Computed values

At the level of a mean-field microkinetic model on RPBE//rev-vdW-DF2 (worse than guessing on published processes), the thermal ALD cycle MoO2Cl2 → purge → SiH2I2 → purge for MoSi2 on Si-terminated MoSi2(112) of the tetragonal phase (doses: 10 Pa for 2 s then 100 Pa for 10 s, with 5 s purges) (remark: this model missed its lab check; some by-products' volatility is assumed; saturation is unsure, as dense layers rebuild the surface; no growth of MoSi2, with solid SiO2 favoured; that may be false, as this functional puts deposition too far uphill) shows a net Mo gain per ALD cycle at a substrate temperature of 200 °C of 0.00 atoms/nm² and a net Si gain per ALD cycle at a substrate temperature of 200 °C of 0.00 atoms/nm².
At the level of a mean-field microkinetic model on optB88-vdW//rev-vdW-DF2 (worse than guessing on published processes), the MoO2I2/NH3 thermal ALD process for Mo on Mo(111) (doses: 10 Pa for 2 s then 100 Pa for 10 s, with 5 s purges) (remark: this model missed its lab check; a real surface may go on oxidising; saturation is unsure, as dense layers rebuild the surface; no growth of Mo, with solid MoN favoured; that may be false, as this functional puts deposition too far uphill) shows a net Mo gain per ALD cycle at a substrate temperature of 100 °C of 0.00 atoms/nm².
At the level of a mean-field microkinetic model on RPBE//rev-vdW-DF2 (worse than guessing on published processes), thermal ALD of Mo5Si3 on Si-terminated Mo5Si3(110) from Mo((CH3)3CN)2(N(CH3)2)2, then SiH4 (doses: 10 Pa for 2 s then 100 Pa for 10 s, with 5 s purges) (remark: this model missed its lab check; growth from the precursor alone may be false; the model has no sink for the precursor's carbon, so any that stays limits growth; saturation is unsure, as dense layers rebuild the surface; no growth of Mo5Si3; that may be false, as this functional puts deposition too far uphill) shows a net Mo gain per ALD cycle at a substrate temperature of 100 °C of 0.00 atoms/nm², a net Si gain per ALD cycle at a substrate temperature of 100 °C of 0.00 atoms/nm², a net Mo gain per ALD cycle at a substrate temperature of 200 °C of 0.00 atoms/nm², a net Si gain per ALD cycle at a substrate temperature of 200 °C of 0.00 atoms/nm², a net Mo gain per ALD cycle at a substrate temperature of 300 °C of 0.00 atoms/nm² and a net Si gain per ALD cycle at a substrate temperature of 300 °C of 0.00 atoms/nm².